Simulation summary

| Crystal | Theory | Remark | Result |
|---|---|---|---|
| cubic RbF(100)/orthorhombic Ba2PdF6(100) stack | r²SCAN+rVV10 | - | interface separation energy 0.463 J/m2; d_min (film–substrate) 2.62 Å; potential step due to the interface dipole -1.41 eV |
| Fm-3m Ir(111) on P-3m1 PtS2(0001) | r²SCAN+rVV10 | this method failed a lab check: work of separation | interface separation energy 1.68 J/m2 |
| cubic TiN(100)/orthorhombic Sr2Nb2O7(010) stack | r²SCAN+rVV10 | this method failed a lab check: work of separation | interface separation energy 1.33 J/m2 |
| Fm-3m SrF2(111) on P63/mmc YSF(0001) | r²SCAN+rVV10 | - | interface separation energy 0.992 J/m2; d_min (film–substrate) 2.21 Å; potential step due to the interface dipole -1.16 eV |
| trigonal GaAsO4(01-12)/trigonal GaPO4(10-12) stack | r²SCAN+rVV10 | - | interface separation energy 1.96 J/m2; d_min (film–substrate) 1.80 Å; potential step due to the interface dipole -1.85 eV |
| monoclinic V2Se9(110)/orthorhombic AlInN2(100) [wurtzite (11-20)] stack | r²SCAN+rVV10 | - | interface separation energy 1.07 J/m2; d_min (film–substrate) 1.71 Å; potential step due to the interface dipole 0.850 eV |
| Fm-3m CaO(100) on Fm-3m BaTe(100) | r²SCAN+rVV10 | - | interface separation energy 0.474 J/m2; d_min (film–substrate) 2.91 Å; potential step due to the interface dipole -0.975 eV |
| F-43m InSb(110) on I4/m Ba2CaWO6(112) | r²SCAN+rVV10 | - | interface separation energy 0.671 J/m2; d_min (film–substrate) 2.04 Å; potential step due to the interface dipole 1.29 eV |
| cubic InP(110)/orthorhombic BaPdS2(110) stack | r²SCAN+rVV10 | - | interface separation energy 0.556 J/m2; d_min (film–substrate) 2.76 Å; potential step due to the interface dipole 1.60 eV |
| orthorhombic Si2CN4(100)/tetragonal CuInSe2(110) stack | r²SCAN+rVV10 | - | interface separation energy 0.803 J/m2; d_min (film–substrate) 2.11 Å; potential step due to the interface dipole 0.706 eV |
| Fm-3m PbTe(100) on P-4m2 CdZnTe2(100) [zincblende (110)] | r²SCAN+rVV10 | - | interface separation energy 0.288 J/m2; d_min (film–substrate) 2.95 Å; potential step due to the interface dipole -0.456 eV |
| cubic NaCl(110)/perovskite YScO3(001) stack, lattice match 3 | r²SCAN+rVV10 | - | interface separation energy 1.06 J/m2; d_min (film–substrate) 2.30 Å; potential step due to the interface dipole -0.305 eV |